We ran r²SCAN on YPd2Zn9 (space group I4_1/amd, tetragonal) and found that its interband ε2 at 0.5 eV is 163, its interband ε2 at 0.75 eV is 66, its interband ε2 at 1 eV is 40, its interband ε2 at 1.25 eV is 26, its interband ε2 at 1.5 eV is 26 and its interband ε2 at 2 eV is 19.

When Ac5TlAl5 (space group P-6m2, hexagonal) is calculated with r²SCAN, the interband ε2 at 3 eV is 18 and the interband ε2 at 5 eV is 3.8.

When YAu2Al (space group P6_3/mmc, hexagonal) is calculated with r²SCAN, the interband ε2 at 3 eV is 10 and the interband ε2 at 5 eV is 7.7.

We ran r²SCAN on ErHg2 (space group P6/mmm) and found that its interband ε2 at 3 eV is 12 and its interband ε2 at 5 eV is 7.9.

When ScInSn2 (space group P4/mmm) is calculated with r²SCAN, the interband ε2 at 3 eV is 16 and the interband ε2 at 5 eV is 7.2.

We ran r²SCAN on Dy2CuGe6 (space group Amm2, orthorhombic) and found that its interband ε2 at 0.5 eV is 77, its interband ε2 at 0.75 eV is 73, its interband ε2 at 1 eV is 52, its interband ε2 at 1.25 eV is 35, its interband ε2 at 1.5 eV is 30 and its interband ε2 at 2 eV is 23.

When LaNiRhSbP (space group P4/nmm, tetragonal) is calculated with r²SCAN, the interband ε2 at 3 eV is 14 and the interband ε2 at 5 eV is 8.3.

We ran r²SCAN on Y2Rh5Ga4 (space group Fmmm) and found that its interband ε2 at 3 eV is 8.3 and its interband ε2 at 5 eV is 6.5.

We ran r²SCAN on Y2CoRuSi2 (space group P-4m2, tetragonal) and found that its interband ε2 at 0.5 eV is 35, its interband ε2 at 0.75 eV is 37, its interband ε2 at 1 eV is 34, its interband ε2 at 1.25 eV is 26, its interband ε2 at 1.5 eV is 20 and its interband ε2 at 2 eV is 14.

We ran r²SCAN+rVV10 on LaPtSb (space group P3m1, trigonal) and found that its interband ε2 at 3 eV is 12 and its interband ε2 at 5 eV is 8.9.

When SrScIn2 (space group P4/mmm, tetragonal) is calculated with r²SCAN, the interband ε2 at 3 eV is 13 and the interband ε2 at 5 eV is 3.7.

We ran r²SCAN+rVV10 on In2Sn5Bi2 (space group C2/m, monoclinic) and found that its interband ε2 at 0.5 eV is 221, its interband ε2 at 0.75 eV is 127, its interband ε2 at 1 eV is 78, its interband ε2 at 1.25 eV is 49, its interband ε2 at 1.5 eV is 38 and its interband ε2 at 2 eV is 31.

When LaSc2S4 (space group Cmcm, orthorhombic) is calculated with r²SCAN, the interband ε2 at 3 eV is 0.71 and the interband ε2 at 5 eV is 8.1.

When Sr2Rh2Zn (space group Immm, orthorhombic) is calculated with r²SCAN, the interband ε2 at 3 eV is 9.8 and the interband ε2 at 5 eV is 3.6.

We ran r²SCAN on Mg2Pt9In (space group P4/mmm, tetragonal) and found that its interband ε2 at 3 eV is 13 and its interband ε2 at 5 eV is 6.1.

When Sr2RhCu3 (space group Fmmm, orthorhombic) is calculated with r²SCAN, the interband ε2 at 3 eV is 11 and the interband ε2 at 5 eV is 3.4.

We ran r²SCAN on DyNiSn (space group Pnma, orthorhombic) and found that its interband ε2 at 3 eV is 12 and its interband ε2 at 5 eV is 9.1.

When TiVAl2 (space group I4/mmm, tetragonal) is calculated with r²SCAN, the interband ε2 at 3 eV is 14 and the interband ε2 at 5 eV is 7.8.

When Ca3Au2Al9 (space group Immm, orthorhombic) is calculated with r²SCAN, the interband ε2 at 0.5 eV is 50, the interband ε2 at 0.75 eV is 37, the interband ε2 at 1 eV is 36, the interband ε2 at 1.25 eV is 30, the interband ε2 at 1.5 eV is 26 and the interband ε2 at 2 eV is 28.

We ran r²SCAN on Ta2Pt (space group Fmmm, orthorhombic) and found that its interband ε2 at 3 eV is 18 and its interband ε2 at 5 eV is 14.

When HfPd6Zn5 (space group Cmmm, orthorhombic) is calculated with r²SCAN, the interband ε2 at 3 eV is 15 and the interband ε2 at 5 eV is 7.4.

When NiCuZn (space group Imm2, orthorhombic) is calculated with r²SCAN, the interband ε2 at 3 eV is 9.8 and the interband ε2 at 5 eV is 7.5.

We ran r²SCAN+rVV10 on In2GaBi (space group P2_1/m, monoclinic) and found that its interband ε2 at 3 eV is 7.7 and its interband ε2 at 5 eV is 2.8.

We ran r²SCAN on EuAl2 (space group Fd-3m) and found that its interband ε2 at 3 eV is 13 and its interband ε2 at 5 eV is 6.4.

When pyrochlore lead metastannate is calculated with r²SCAN, the interband ε2 at 0.5 eV is 4.0, the interband ε2 at 0.75 eV is 3.3, the interband ε2 at 1 eV is 4.5, the interband ε2 at 1.25 eV is 4.7, the interband ε2 at 1.5 eV is 2.8 and the interband ε2 at 2 eV is 1.7.

When Au5Al (space group C2/m, monoclinic) is calculated with r²SCAN, the interband ε2 at 0.5 eV is 69, the interband ε2 at 0.75 eV is 50, the interband ε2 at 1 eV is 37, the interband ε2 at 1.25 eV is 23, the interband ε2 at 1.5 eV is 15 and the interband ε2 at 2 eV is 8.5.

When Ba3Rh2Hg2 (space group C2/m) is calculated with r²SCAN, the interband ε2 at 3 eV is 9.4 and the interband ε2 at 5 eV is 4.3.

When Ba2Pd3AgIn4 (space group P-4m2, tetragonal) is calculated with r²SCAN, the interband ε2 at 3 eV is 6.1 and the interband ε2 at 5 eV is 4.6.

When ordered Ba0.5Sr2.5Au2 (space group C2/m, monoclinic) is calculated with r²SCAN, the interband ε2 at 3 eV is 2.4 and the interband ε2 at 5 eV is 4.8.

When antiperovskite Ca3TlN is calculated with r²SCAN, the interband ε2 at 3 eV is 2.7 and the interband ε2 at 5 eV is 3.7.

When CePtSi2 (space group Cmcm, orthorhombic) is calculated with r²SCAN, the interband ε2 at 0.5 eV is 78, the interband ε2 at 0.75 eV is 48, the interband ε2 at 1 eV is 31, the interband ε2 at 1.25 eV is 24, the interband ε2 at 1.5 eV is 18 and the interband ε2 at 2 eV is 16.

We ran r²SCAN on Ru3Rh (space group Pmmn) and found that its interband ε2 at 3 eV is 35 and its interband ε2 at 5 eV is 7.8.